DFT results

amorphous Ga-Zn oxide (Ga:Zn = 5:1), Ga atom (neighbours O at 1.89, 1.90, 1.97 and 1.99 Å; H at 1.70 Å; nearest metal Zn at 2.76 Å; 1.7 Å from the defect) at an O vacancy with one H 2.4 Å away (charge -1; as H on metal; the missing O was bonded to 3 Ga; the metals nearest to the vacant site are Ga at 1.5 Å, Ga at 1.7 Å, Ga at 2.1 Å, Ga at 3.1 Å and Zn at 3.4 Å) | HSE06 on r2SCAN geometries (remark: such values missed their lab check; a learned potential made the glass; metals trap two of the electrons) | ⁷¹Ga quadrupole coupling C_Q (eQV_zz/h) 17.3 MHz | quadrupolar asymmetry parameter ηQ 0.62
amorphous ternary oxide containing indium and gallium in a mole ratio of 1 to 1, Ga atom (bonded to 4 O; 3.81 Å from the defect) at an O vacancy (charge 0; the missing O was bonded to 2 In and 1 Ga; nearest metals Ga at 1.6 Å, In at 2.0 Å, In at 2.3 Å, In at 3.6 Å and In at 3.7 Å) | DFT (r2SCAN) (remark: such values missed their lab check; a learned potential made the glass; the sign means little, as η is near 1) | ⁷¹Ga quadrupole coupling C_Q (eQV_zz/h) -18.4 MHz | quadrupolar asymmetry parameter ηQ 0.90
amorphous ternary oxide containing indium and gallium in a mole ratio of 1 to 2, Ga atom (bonded to 5 O; to 4 O without the defect; 3.94 Å from the defect) at an O vacancy holding one H (charge +1; as H on metal; the missing O was bonded to 2 In and 2 Ga; nearest metals Ga at 1.9 Å, In at 2.1 Å, In at 2.3 Å, Ga at 2.5 Å and Ga at 3.7 Å) | HSE06 on r2SCAN geometries (remark: such values missed their lab check; a learned potential made the glass; the structure isn't a minimum in HSE06) | ⁷¹Ga quadrupole coupling C_Q (eQV_zz/h) -23.0 MHz
amorphous ternary oxide containing gallium and zinc in a mole ratio of 1 to 1, Ga atom (bonded to 4 O; 3.02 Å from the defect) at interstitial H (charge +1; as a hydroxyl; nearest metals Zn at 2.4 Å, Zn at 2.4 Å, Zn at 2.4 Å, Zn at 2.7 Å and Ga at 2.7 Å) | LAK on r2SCAN geometries (remark: such values missed their lab check; a learned potential made the glass) | ⁷¹Ga quadrupole coupling C_Q (eQV_zz/h) -15.8 MHz
amorphous Ga2O3, Ga atom (bonded to 5 O; 3.98 Å from the defect) at an O vacancy holding one H (charge +1; as H on metal; the missing O was bonded to 3 Ga; nearest metals Ga at 1.8 Å, Ga at 2.2 Å, Ga at 2.3 Å, Ga at 3.1 Å and Ga at 3.6 Å) | DFT (r2SCAN) (remark: such values missed their lab check; a learned potential made the glass; the sign means little, as η is near 1) | ⁷¹Ga quadrupole coupling C_Q (eQV_zz/h) 12.5 MHz | quadrupolar asymmetry parameter ηQ 0.98
amorphous ternary oxide containing indium and gallium in a mole ratio of 1 to 5, Ga atom (bonded to 4 O at 1.81 to 1.90 Å) (the higher in coupling of 2 such), defect-free, quenched sample 3 | DFT (r2SCAN) (remark: such values missed their lab check; a learned potential made the glass; the sign means little, as η is near 1) | ⁷¹Ga quadrupole coupling C_Q (eQV_zz/h) -17.1 MHz | quadrupolar asymmetry parameter ηQ 0.97
a-InGaZnO (In:Ga:Zn = 1:4:1), Ga atom (bonded to 5 O; 2.45 Å from the defect) at interstitial H (charge -1; as a hydroxyl; nearest metals Ga at 2.3 Å, Ga at 2.5 Å, Ga at 2.5 Å, Ga at 2.9 Å and In at 3.3 Å) | HSE06 on r2SCAN geometries (remark: such values missed their lab check; a learned potential made the glass; metals trap two of the electrons, and in HSE06 such forms are almost never as stable as charge +1; includes a lasting rearrangement of the glass; the sign means little, as η is near 1) | ⁷¹Ga quadrupole coupling C_Q (eQV_zz/h) -24.1 MHz
a-InGaZnO (In:Ga:Zn = 2:3:1), Ga atom (bonded to 4 O; 3.34 Å from the defect) at interstitial H (charge +1; as a hydroxyl; nearest metals Ga at 2.5 Å, Ga at 2.6 Å, Ga at 2.6 Å, Zn at 2.7 Å and In at 2.8 Å) | HSE06 on r2SCAN geometries (remark: such values missed their lab check; a learned potential made the glass; the sign means little, as η is near 1) | ⁷¹Ga quadrupole coupling C_Q (eQV_zz/h) -14.9 MHz
a-InGaZnO (In:Ga:Zn = 1:2:1), Ga atom (neighbours O at 1.83, 1.92, 1.94 and 1.99 Å; H at 1.70 Å; nearest metal Ga at 2.97 Å; 1.7 Å from the defect) at an O vacancy holding two H (charge 0; as two H on metals; the missing O was bonded to 2 In, 1 Ga and 1 Zn; nearest metals Zn at 2.1 Å, In at 2.2 Å, Ga at 2.3 Å, In at 2.4 Å and In at 3.3 Å) | HSE06 on r2SCAN geometries (remark: such values missed their lab check; a learned potential made the glass) | ⁷¹Ga quadrupole coupling C_Q (eQV_zz/h) -22.2 MHz | quadrupolar asymmetry parameter ηQ 0.70
amorphous ternary oxide containing gallium and zinc in a mole ratio of 1 to 5, Ga atom (bonded to 4 O; 3.10 Å from the defect) at interstitial H (charge +1; as a hydroxyl; nearest metals Zn at 2.4 Å, Zn at 2.6 Å, Zn at 3.1 Å, Ga at 3.1 Å and Zn at 3.1 Å) | DFT (r2SCAN) (remark: such values missed their lab check; a learned potential made the glass) | ⁷¹Ga quadrupole coupling C_Q (eQV_zz/h) 16.7 MHz | quadrupolar asymmetry parameter ηQ 0.46
amorphous In-Ga-Zn oxide (In:Ga:Zn = 2:1:3), Ga atom (bonded to 5 O; 2.67 Å from the defect) at interstitial H (charge -1; as a hydroxyl; nearest metals Zn at 2.5 Å, Ga at 2.7 Å, Zn at 2.7 Å, In at 2.9 Å and In at 2.9 Å) | HSE06 on r2SCAN geometries (remark: such values missed their lab check; a learned potential made the glass; it may ionize in a larger cell; metals trap two of the electrons, and in HSE06 such forms are almost never as stable as charge +1; includes a lasting rearrangement of the glass; the sign means little, as η is near 1) | ⁷¹Ga quadrupole coupling C_Q (eQV_zz/h) -12.4 MHz
a-InGaZnO (In:Ga:Zn = 1:3:6), Ga atom (bonded to 4 O; 3.74 Å from the defect) at an O vacancy (charge +2; the missing O was bonded to 2 Ga and 1 Zn; nearest metals Ga at 2.0 Å, Zn at 2.5 Å, Zn at 3.1 Å, Ga at 3.2 Å and Zn at 3.4 Å) | DFT (r2SCAN) (remark: such values missed their lab check; a learned potential made the glass; includes a lasting rearrangement of the glass) | ⁷¹Ga quadrupole coupling C_Q (eQV_zz/h) -13.4 MHz | quadrupolar asymmetry parameter ηQ 0.71
amorphous ternary oxide containing indium and gallium in a mole ratio of 3 to 1, Ga atom (bonded to 4 O at 1.81 to 1.91 Å), defect-free, quenched sample 6 | DFT (r2SCAN) (remark: such values missed their lab check; a learned potential made the glass) | ⁷¹Ga quadrupole coupling C_Q (eQV_zz/h) -24.5 MHz | quadrupolar asymmetry parameter ηQ 0.64
a-InGaZnO (In:Ga:Zn = 3:2:1), Ga atom (bonded to 4 O; 3.65 Å from the defect) at an O vacancy (charge 0; the missing O was bonded to 2 In, 1 Ga and 1 Zn; nearest metals In at 1.7 Å, Ga at 1.8 Å, Zn at 2.2 Å, In at 2.4 Å and In at 3.4 Å) | HSE06 on r2SCAN geometries (remark: such values missed their lab check; a learned potential made the glass) | ⁷¹Ga quadrupole coupling C_Q (eQV_zz/h) 9.6 MHz
amorphous ternary oxide containing gallium and zinc in a mole ratio of 2 to 1, Ga atom (bonded to 4 O; 3.70 Å from the defect) at an O vacancy holding one H (charge +1; as H on metal; the missing O was bonded to 2 Ga and 1 Zn; nearest metals Ga at 2.1 Å, Zn at 2.4 Å, Ga at 2.5 Å, Ga at 2.6 Å and Zn at 3.2 Å) | LAK on r2SCAN geometries (remark: such values missed their lab check; a learned potential made the glass; the sign means little, as η is near 1) | ⁷¹Ga quadrupole coupling C_Q (eQV_zz/h) 11.3 MHz
amorphous In-Ga oxide (In:Ga = 2:1), Ga atom (bonded to 4 O; 3.19 Å from the defect) at interstitial H (charge -1; as a hydroxyl; nearest metals Ga at 2.4 Å, In at 2.7 Å, In at 2.8 Å, Ga at 2.8 Å and In at 3.0 Å) | HSE06 on r2SCAN geometries (remark: such values missed their lab check; a learned potential made the glass; it may ionize in a larger cell; metals trap two of the electrons, and in HSE06 such forms are almost never as stable as charge +1) | ⁷¹Ga quadrupole coupling C_Q (eQV_zz/h) -22.3 MHz
a-InGaZnO (In:Ga:Zn = 1:1:2), Ga atom (bonded to 4 O and 1 H; to 4 O without the defect; 1.76 Å from the defect) at interstitial H (charge -1; as H on metal; nearest metals Zn at 1.6 Å, Ga at 1.8 Å, Zn at 2.9 Å, Ga at 3.0 Å and Ga at 3.3 Å) | DFT (r2SCAN) (remark: such values missed their lab check; a learned potential made the glass; usually not the lowest form at this charge; includes a lasting rearrangement of the glass) | ⁷¹Ga quadrupole coupling C_Q (eQV_zz/h) -10.8 MHz | quadrupolar asymmetry parameter ηQ 0.25